r²SCAN+rVV10, averaged at 300 K run on Ba2BiS4Tl [Cm, #8] finished: mean hole mass = 0.35 mₑ
r²SCAN, averaged at 300 K run on Br3InPb [R-3, #148] finished: mean hole mass = 0.943 mₑ
r²SCAN, averaged at 300 K run on PbCN2 [C2/m] finished: mean hole mass = 0.88 mₑ
r²SCAN, averaged at 300 K run on As2NaO7Sc [C2, #5] finished: mean hole mass = 4.31 mₑ
r²SCAN+rVV10, averaged at 300 K run on CoScTe [F-43m, #216] finished: mean hole mass = 0.56 mₑ
a calculation of effective masses (r²SCAN on HSE06's structure, without spin-orbit coupling) run on H6K2RuSn [Fm-3m, #225] finished: mean hole mass = 0.52 mₑ, density-of-states mass of the electrons = 4.29 mₑ, electron mass in the lightest direction = 0.30 mₑ, electron mass in the heaviest direction = 0.30 mₑ, electrons' distance to the next band at their edge = 0.76 eV, density-of-states mass of the holes = 0.99 mₑ
r²SCAN, averaged at 300 K run on brannerite-type O6V2Zn finished: mean hole mass = 1.51 mₑ
r²SCAN+rVV10, averaged at 300 K run on Al2MgS2Te2 [R-3m, #166] finished: mean hole mass = 0.87 mₑ
r²SCAN, averaged at 300 K run on Ba3AgAuO5 [C2/c] finished: mean hole mass = 0.94 mₑ
r²SCAN, averaged at 300 K run on CaLu2S4 [C2/m] finished: mean hole mass = 0.93 mₑ
r²SCAN, averaged at 300 K run on SrMgSn2O6 [R3] finished: mean hole mass = 4.69 mₑ
r²SCAN+rVV10, averaged at 300 K run on GaInS3 [Ama2, #40] finished: mean hole mass = 0.96 mₑ
r²SCAN, averaged at 300 K run on Ga2Ge2MgO8 [P21/c, #14] finished: mean hole mass = 5.46 mₑ
r²SCAN, averaged at 300 K run on AlLiS4Sn [I-4, #82] finished: mean hole mass = 2.82 mₑ
a calculation of effective masses (r²SCAN on HSE06's structure, without spin-orbit coupling) run on BCsO3Zn [P213, #198] finished: mean hole mass = 5.97 mₑ, density-of-states mass of the electrons = 0.44 mₑ, electron mass in the lightest direction = 0.45 mₑ, electron mass in the heaviest direction = 0.45 mₑ, electrons' distance to the next band at their edge = 2.09 eV, density-of-states mass of the holes = 17.67 mₑ
r²SCAN+rVV10, averaged at 300 K run on I2Sn [C2/m, #12] finished: mean hole mass = 0.71 mₑ
a calculation of effective masses (r²SCAN on HSE06's structure, without spin-orbit coupling) run on Hf10Li11N9O12 [Immm, #71] finished: mean hole mass = 0.56 mₑ, density-of-states mass of the electrons = 0.91 mₑ, electron mass in the lightest direction = 0.11 mₑ, electron mass in the heaviest direction = 12.69 mₑ, electrons' distance to the next band at their edge = 0.48 eV, density-of-states mass of the holes = 1.33 mₑ
r²SCAN, averaged at 300 K run on Cd2LaO6Sb [P-1, #2] finished: mean hole mass = 1.81 mₑ
r²SCAN, averaged at 300 K run on NaSbSr [P-62m, #189] finished: mean hole mass = 0.53 mₑ
r²SCAN, averaged at 300 K run on BeLiN2Sc [P3m1, #156] finished: mean hole mass = 0.65 mₑ
r²SCAN+rVV10, averaged at 300 K run on OPb4Se3 [P4/nmm, #129] finished: mean hole mass = 0.19 mₑ
a calculation of effective masses (r²SCAN on HSE06's structure, without spin-orbit coupling) run on theta-Al2O3 finished: mean hole mass = 3.25 mₑ, density-of-states mass of the electrons = 0.40 mₑ, electron mass in the lightest direction = 0.39 mₑ, electron mass in the heaviest direction = 0.41 mₑ, electrons' distance to the next band at their edge = 2.78 eV, density-of-states mass of the holes = 4.22 mₑ
r²SCAN, averaged at 300 K run on CsI3Sn [Cmmm, #65] finished: mean hole mass = 0.248 mₑ
r²SCAN+D4, averaged at 300 K run on β-GaS [P63/mmc] finished: mean hole mass = 0.55 mₑ
r²SCAN+rVV10, averaged at 300 K run on Au2BaGeS4 [I222, #23] finished: mean hole mass = 0.51 mₑ
r²SCAN, averaged at 300 K run on AlGaO3 [R-3, #148] finished: mean hole mass = 2.24 mₑ
r²SCAN+rVV10, averaged at 300 K run on Rb4PdBr2 [I-42d] finished: mean hole mass = 1.63 mₑ
r²SCAN+rVV10, averaged at 300 K run on AgBr2Li [I-42d, #122] finished: mean hole mass = 2.67 mₑ
r²SCAN+rVV10, averaged at 300 K run on Al2BaTe4 [I422, #97] finished: mean hole mass = 0.70 mₑ
r²SCAN+D4, averaged at 300 K run on BiCl2I4Sb [Cm, #8] finished: mean hole mass = 1.23 mₑ
r²SCAN+rVV10, averaged at 300 K run on MnTe [P63/mmc, #194] finished: mean hole mass = 0.43 mₑ [observed: MnTe (hexagonal, P63/mmc): hole mass = 0.47 m_e (5e+19 carriers per cm³, 77 to 240 K, p-type, from thermopower)]
r²SCAN, averaged at 300 K run on Na5TaO5 [C2/c] finished: mean hole mass = 10.43 mₑ